Computed values

Formula; Space group; Case; Functional; Remark; Seebeck coefficient at 900 K and a carrier concentration of 1e+18 cm⁻³ [uV/K]; Seebeck coefficient at 900 K and a carrier concentration of 1e+19 cm⁻³ [uV/K]; Seebeck coefficient at 900 K and a carrier concentration of 1e+20 cm⁻³ [uV/K]; Seebeck coefficient at 900 K and a carrier concentration of 1e+21 cm⁻³ [uV/K]
triclinic C₄H₁₂F₂Ga₂N₂O₈P₂; #2; holes; r2SCAN+SOC; The holes are so heavy that they may hop rather than move in bands, which the calculation assumes; 832; 633; 435; 235
rhombohedral LiSr₃SbO₆; #167; holes; r2SCAN+SOC; -; 829; 630; 432; 237
double perovskite Sr₂LaBiO₆; -; electrons as charge carriers; r2SCAN+SOC; -; -655; -458; -271; -118
tetragonal In₂SnSe; #122; holes; r2SCAN+SOC; The undoped crystal's own electrons and holes change the coefficient by 10 μV/K or more up to 10¹⁹ per cm³ at 300 K, up to 10²⁰ at 600 K and up to 10²⁰ at 900 K, and the second set's often at heavier doping and lower temperature too. Those values, of which some even have their sign reversed, hang on the gap, and on giving electrons and holes the same relaxation time. r2SCAN can close a real gap; -63; -34; 186; 152